tetragonal ordered Mg0.75Zn0.25ZrBi [I4mm, #107] by optB86b-vdW (remark: doubtful: it includes the strain energy of another functional's geometry) → energy of mixing from MgZrBi and ZnZrBi in the P4/nmm structure 6.360 meV/atom